{"formula": "C diffusion along the Σ5 (310)[001] symmetric tilt grain boundary in fcc Rh", "xc": "RPBE", "remark": "the same calculation in r2SCAN missed its lab check", "energy of C in the substitutional position above its ground-state configuration there [eV]": 1.40, "energy difference between interstitial C and the most stable state of C there [eV]": 0.00}